We ran HSE06-D3(BJ)//r2SCAN+rVV10 on the reaction [C11H19O2]* + HfCp(NMe2)3 → NMe2* + [C11H19O2]Hf(C5H5)(NMe2)2* (HfCp(NMe2)3 = (cyclopentadienyl)tris(dimethylamido)hafnium) at a full inhibitor layer of 2,2,6,6-tetramethyl-3,5-heptanedione (enol) (bound by Hthd + OH* → C11H19O2* + H2O; 1.4 per nm²), less one molecule per cell, on amorphous SiO2 with 4.1 OH per nm² (1.45 nm² cell) (remark: not checked against measurements; an unconfirmed saddle; one patch of a glass that a learned potential made; the slab has a lower form) and found that its ΔETS (vs. separated reactants) is 2.05 eV and its transition-state energy relative to the adsorbed state is 3.17 eV.
We ran r2SCAN+rVV10 on the reaction [C2H3O2]* + Ru(tmm)(CO)3 → [C2H3O2]Ru(tmm)(CO)2* + CO (Ru(tmm)(CO)3 = tricarbonyl(trimethylenemethane)ruthenium) at a full inhibitor layer of acetic acid (bound by AcOH → C2H3O2* + ½ H2; 7.6 per nm²) on bare Ru(0001) (1.57 nm² cell) (remark: not checked against measurements; an unconfirmed saddle) and found that its ΔETS (vs. separated reactants) is 1.99 eV and its transition-state energy relative to the adsorbed state is 2.38 eV.
We ran rev-vdW-DF2//r2SCAN+rVV10 on the reaction [C2H5O]* + Mo(CO)6 → [C2H5O]Mo(CO)5* + CO at a full inhibitor layer of ethanol (bound by EtOH + OH* → C2H5O* + H2O; 5.4 per nm²), less one molecule per cell, on amorphous Al2O3 with 7.2 OH per nm² (1.11 nm² cell) (remark: not checked against measurements; one patch of a glass that a learned potential made; the slab has a lower form) and found that its ΔETS (vs. separated reactants) is 1.24 eV, its transition-state energy relative to the adsorbed state is 1.90 eV, its reaction energy with the products still adsorbed, referenced to the separated reactants is 0.62 eV and its net reaction energy with reactants and products at infinite separation is 0.63 eV.
When the reaction MoOF4 → MoOF3* + F* on amorphous Ta2O5 with 4.7 OH per nm² (1.27 nm² cell) is calculated with HSE06-D3(BJ)//r2SCAN+rVV10 (remark: r2SCAN+rVV10 missed its lab check on barriers; one patch of a glass that a learned potential made; the slab has a lower form), the ΔETS (vs. separated reactants) is -1.10 eV.
When the reaction OH* + BuSH → SBu* + H2O (BuSH = butanethiol) on OH- and NH-terminated β-Si3N4(0001) (6.0 OH/nm², 6.0 NH/nm²) (1.50 nm² cell) is calculated with ωB97M-V//r2SCAN+rVV10 with a CCSD(T) cluster correction (remark: r2SCAN+rVV10 missed its lab check on barriers; the slab has a lower form), the ΔETS (vs. separated reactants) is 2.07 eV.
We ran optB88-vdW//r2SCAN+rVV10 on the reaction HfCp(NMe2)3 → C11H22HfN3* + H* (by C-H scission; HfCp(NMe2)3 = (cyclopentadienyl)tris(dimethylamido)hafnium) at a full inhibitor layer of 1,2,4-triazole (bound by triazole → C2H3N3*; 2.7 per nm²), less one molecule per cell, on clean W(110) surface (1.48 nm² cell) (remark: not checked against measurements) and found that its ΔETS (vs. separated reactants) is -1.58 eV, its transition-state energy relative to the adsorbed state is 0.50 eV, its ΔETS = ETS(with inhibitor) − ETS(without inhibitor), best site on each surface is 0.94 eV and its reaction energy with the products still adsorbed, referenced to the separated reactants is -2.82 eV.
We ran HSE06-D3(BJ)//r2SCAN+rVV10 on the reaction O-H* + Hf(MeCp)2Me2 → O-Hf(MeCp)Me2* + MeCpH (Hf(MeCp)2Me2 = dimethylbis(methylcyclopentadienyl)hafnium) at a full inhibitor layer of (dimethylamino)trimethylsilane (bound by SiMe3(NMe2) + H* → SiC3H9* + C2H7N; 2.5 per nm²), less one molecule per cell, on a-HfO2 with a surface OH coverage of 6.7 per nm² (1.19 nm² cell) (remark: not checked against measurements; one patch of a glass that a learned potential made) and found that its ΔETS (vs. separated reactants) is 1.45 eV, its transition-state energy relative to the adsorbed state is 2.74 eV, its ΔETS = ETS(with inhibitor) − ETS(without inhibitor), best site on each surface is 1.61 eV, its reaction energy with the products still adsorbed, referenced to the separated reactants is -0.92 eV and its net reaction energy with reactants and products at infinite separation is -0.31 eV.
We ran r2SCAN+rVV10 on the reaction Ru(EtCp)2 → C14H17Ru* + H* (by C-H scission; Ru(EtCp)2 = bis(ethylcyclopentadienyl)ruthenium) on bare Co(0001) (0.84 nm² cell) (remark: this method missed its lab check on barriers; crowded by its periodic images; the saddle may be that of another motion) and found that its ΔETS (vs. separated reactants) is -0.61 eV.